Computed values

compound, symmetry, case, functional, remark, result
Ba5Sr5Mg2, C2/m, "Sc substituting for Sr (13-fold site), 1 in 15", r²SCAN+rVV10+SOC, -, DOS within ~0.4 eV of EF 1.355 states/eV per atom
Ag1 Ge2 Y2, P4/mbm, "aluminum dopant on a germanium site (Al_Ge), 1 in 12", HSE06 hybrid DFT, -, DOS within ~0.4 eV of EF 0.386 states/eV per atom
technetium(III) chloride (TcCl3), C2/m, "neutral chlorine antisite on the technetium site (Cl_Tc), 32-atom cell", HSE06 hybrid DFT, "doubtful: a missing or small moment may come from starting with too little spin, or none", DOS within ~0.4 eV of EF 0.346 states/eV per atom
C1 Ge6 Si1, P1, "neutral missing carbon atom (v_C), 32-atom cell", HSE06 hybrid DFT, -, DOS within ~0.4 eV of EF 0.151 states/eV per atom
Ba5 In2 Zn1, Pbam, -, SOGGA, -, DOS within ~0.4 eV of EF 1.014 states/eV per atom
Al1 As3 Ga3 N1, Pmm2, "cadmium dopant on a gallium site (Cd_Ga) (site 3 of 3), 1 in 12", DFT (PBEsol), -, DOS within ~0.4 eV of EF 0.138 states/eV per atom
Hf1 Mo1 Pt4 Si6, Pm, "neutral oxygen in an interstitial position (O_i), 24-atom cell", DFT (PBEsol), -, DOS within ~0.4 eV of EF 0.236 states/eV per atom
TiNb3C2N2, I4/mmm, -, r²SCAN+SOC, -, DOS within ~0.4 eV of EF 0.406 states/eV per atom
Nb2 Rh9 Sc1, P4/mmm, -, r²SCAN+SOC, -, DOS within ~0.4 eV of EF 0.760 states/eV per atom
D019 Mn3Sn, -, "zinc dopant on a tin site (Zn_Sn), 1 in 6", r2SCAN meta-GGA, -, DOS within ~0.4 eV of EF 0.755 states/eV per atom; degree of spin polarisation around EF -51.12 %; net magnetic moment of the simulation cell (spin only) 67.89 μ_B; largest local magnetic moment (spin contribution) 3.885 μ_B
V3B2, P4/mbm, "F substituting for B, 1 in 12", DFT (PBEsol), -, DOS within ~0.4 eV of EF 0.412 states/eV per atom
As1 Pt1 Sr1, I41md, "calcium dopant on a strontium site (Ca_Sr), 1 in 10", HSE06 hybrid DFT, -, DOS within ~0.4 eV of EF 0.323 states/eV per atom
Ti4Co, I4/m, "Fe substituting for Co, 1 in 5", AM05, -, DOS within ~0.4 eV of EF 1.357 states/eV per atom
Cu7 La1 O12, Im-3, "platinum dopant on a copper site (Pt_Cu) (6-fold site), 1 in 14", r2SCAN meta-GGA, -, DOS within ~0.4 eV of EF 0.424 states/eV per atom
CaLa2In9, P4/mmm, "neutral In vacancy (site 4 of 4), 24-atom cell", HSE06 hybrid DFT, -, DOS within ~0.4 eV of EF 0.437 states/eV per atom
cubic rhenium(VI) oxide, Pm-3m, "hydrogen dopant on an oxygen site (H_O), 1 in 24", DFT (PBEsol), -, DOS within ~0.4 eV of EF 0.229 states/eV per atom